V$_5$Mo$_4$Mn (space group P4/mmm) was studied in r2SCAN meta-GGA, where its mean net atomic charge of V from Bader analysis equals 0.63 e, its mean net atomic charge of Mo from Bader analysis equals -0.66 e and its mean net atomic charge of Mn from Bader analysis equals -0.49 e.
Within r2SCAN meta-GGA, BaCa4Co2N4 (space group P4/ncc) is found to have a Néel temperature of 12 K, a mean-field critical temperature of 33 K and a paramagnetic Curie temperature θ$_p$ of -81 K.
TaNb4Ni4P4 (space group I4/m) was studied in r2SCAN meta-GGA, where its computed band gap in the presence of spin-orbit coupling equals 0.00 eV.
Within r²SCAN shifted to the HSE06 gap, InGaHfF$_6$ (space group C2) is found to have an absorption threshold for vertical transitions at α = 1 μm⁻¹ of 4.97 eV, a computed onset–gap separation (E$_{onset}$ − E$_{gap}$) of 0.46 eV, an absorption threshold for vertical transitions at α = 10 μm⁻¹ of 4.98 eV, an α$_{direct}$ at λ = 589 nm of 0.00 per μm and a photovoltaic efficiency limit of a 0.5 μm film from direct optical transitions of 0.0 %.